Computed values

(01-12)-oriented InNaS2 surface (R-3m), top layer S, then NaIn
functional: r2SCAN
filled surface states above valence top: 0.43 eV
tensile surface stress averaged over directions: 0.5 N/m

(010)-oriented AlZnON surface (Pmc21), top layer Zn, then N
functional: r2SCAN
surface energy: 1.8 J/m²

ferroelectric NbLiO3, Ti dopant on a Li site, under the most favorable growth conditions for the defect
functional: r²SCAN with HSE06 band edges
remark: further charges may be stable
formation energy with Fermi level at valence band top (charge +3): -11.27 eV
formation energy with Fermi level at valence band top (charge +2): -7.36 eV

ordered Mg0.75Zn0.25O (Cmmm), N dopant on an O site, Wyckoff site 4h, x = 0.25, y = 0, z = 0.5, growth conditions giving the lowest defect formation energy
functional: r²SCAN with HSE06 band edges
formation energy with Fermi level in mid gap: 2.73 eV